DFT results

When the (11-20) Nb4W2Mo3 surface (space group P-3m1, no. 164) (thickness t = 9.0 Å) is calculated with HISS (remark: doubtful: it includes the strain energy of another functional's geometry), the specific surface energy is 3.2 J/m2. We ran HSE06 on an As atom occupying a Ge lattice site (As_{Ge}) in Pd6Cu2Ge (space group C2/m, no. 12) (substitution level 1/4) and found that its substitution energy is 0.5 eV. When Cs2MgBr3Cl (space group Immm, no. 71) is calculated with revPBE0, the calculated band gap is 5.9 eV. We ran r²SCAN+D3(BJ) on ZrTiSnS6 (space group R3, no. 146) and found that its hole conductivity effective mass (directional harmonic mean) is 0.771 mₑ.